DFT results

DFT-r2SCAN run on ordered Zr0.8Hf0.2S2 (Immm) finished: density = 4.704 g/cm³, mean distance to the nearest neighbour = 2.699 Å, lattice constant a = 4.427 Å, lattice constant b = 6.249 Å, lattice constant c = 22.05 Å, mean distance from the S site to its 4 nearest neighbours = 2.706 Å
DFT (LDA) run on hcp Cu (P63/mmc) finished: density = 9.596 g/cm³, mean distance to the nearest neighbour = 2.496 Å, lattice constant a = 2.496 Å, lattice constant c = 4.075 Å, shortest distance from Cu to another atom = 2.496 Å; vs experiment: Cu (cubic, Fm-3m): density = 8.92 g/cm³ (293 K)
DFT-PBEsol run on Cr3Si-type triniobium aluminide, -1% isotropic strain within the (001) plane finished: density = 7.543 g/cm³, mean distance to the nearest neighbour = 2.608 Å, shortest distance from Nb to its first shell of neighbours = 2.487 Å, longest distance from Nb to its first shell of neighbours = 3.185 Å, strain normal to the (001) plane = 1.220 %; vs experiment: unstrained Nb3Al (Pm-3n): density = 7.272 g/cm³ (X-ray)
DFT-PBEsol run on ordered Mg0.2Cd0.8S0.8Se0.2 (R3m) finished: density = 4.515 g/cm³, mean distance to the nearest neighbour = 2.515 Å, lattice constant a = 4.140 Å, lattice constant c = 50.63 Å, mean distance from the Cd site to its 4 nearest neighbours = 2.550 Å
DFT-PBE run on MoSi4Ti2V (Pmm2) finished: density = 5.098 g/cm³, mean distance to the nearest neighbour = 2.599 Å, mean distance from the V site to its 10 nearest neighbours = 2.681 Å
DFT-PBE run on C2TiV (R-3m) finished: density = 5.338 g/cm³, mean distance to the nearest neighbour = 2.115 Å, lattice constant a = 3.001 Å, lattice constant c = 29.39 Å, mean distance from the V site to its 6 nearest neighbours = 2.097 Å
PBE+D3(BJ) run on MoPtS4 (P-3m1) finished: density = 6.616 g/cm³, mean distance to the nearest neighbour = 2.418 Å, lattice constant a = 3.237 Å, lattice constant c = 23.20 Å, mean distance from the Pt site to its 6 nearest neighbours = 2.428 Å
DFT-PBEsol run on hexagonal cadmium telluride finished: density = 5.821 g/cm³, mean distance to the nearest neighbour = 2.811 Å, lattice constant a = 4.585 Å, lattice constant c = 7.520 Å, mean distance from the Te site to its 4 nearest neighbours = 2.812 Å; vs experiment: density = 5.9 g/cm³ (wurtzite, 300 K), a = 4.57, c = 7.47 Å (wurtzite, 298 K)
DFT-PBEsol run on Pt2Si (Pnma) finished: density = 16.02 g/cm³, mean distance to the nearest neighbour = 2.360 Å, lattice constant a = 6.431 Å, lattice constant b = 3.654 Å, lattice constant c = 7.382 Å, mean distance from the Pt site to its 13 nearest neighbours = 2.841 Å; vs experiment: Pt2Si (I4/mmm): density = 16.268 g/cm³ (X-ray)
DFT-PBEsol run on Ag3O3Sb (R3c) finished: density = 8.117 g/cm³, mean distance to the nearest neighbour = 2.077 Å, lattice constant a = 8.038 Å, lattice constant c = 10.82 Å, mean distance from the Sb site to its 3 nearest neighbours = 1.967 Å
DFT-PBE run on NiAl (Pnma) finished: density = 5.767 g/cm³, mean distance to the nearest neighbour = 2.470 Å, lattice constant a = 4.743 Å, lattice constant b = 4.151 Å, lattice constant c = 5.012 Å, mean distance from the Al site to its 6 nearest neighbours = 2.523 Å; vs experiment: NiAl (Pm-3m): density = 5850 kg/m³
DFT-PBEsol run on BeInN (P2_1/c) finished: density = 5.801 g/cm³, mean distance to the nearest neighbour = 1.877 Å, lattice constant a = 6.090 Å, lattice constant b = 5.032 Å, lattice constant c = 5.869 Å, β of the conventional cell = 118.6 °
DFT-PBE run on Sb2W (Fdd2) finished: density = 10.02 g/cm³, mean distance to the nearest neighbour = 2.707 Å, lattice constant a = 13.01 Å, lattice constant b = 14.09 Å, lattice constant c = 6.186 Å, mean distance from the W site to its 6 nearest neighbours = 2.763 Å
DFT-PBEsol run on Nb2RuSi4Zr (Pm) finished: density = 6.738 g/cm³, mean distance to the nearest neighbour = 2.520 Å, lattice constant a = 4.995 Å, lattice constant b = 3.838 Å, lattice constant c = 6.309 Å, β of the conventional cell = 92.51 °
PBE+D3(BJ) run on NbS3SeW (P3m1) finished: density = 6.737 g/cm³, mean distance to the nearest neighbour = 2.457 Å, lattice constant a = 3.258 Å, lattice constant c = 12.12 Å, mean distance from the Nb site to its 6 nearest neighbours = 2.456 Å
rev-vdW-DF2 run on C3Ge3Pb4Sn2 (P3m1) finished: density = 7.737 g/cm³, mean distance to the nearest neighbour = 2.525 Å, lattice constant a = 3.628 Å, lattice constant c = 24.86 Å, mean distance from the Pb site to its first shell of neighbours = 2.740 Å